Simulation summary

formula  symmetry  system  method  remark  mean distance to the nearest neighbour [Å]  mean distance from the Pt site to its 12 nearest neighbours [Å]
Fe5Pt2  C2/m  on the lattice of Fe5Ni2  DFT-PBEsol  doubtful  2.362  2.539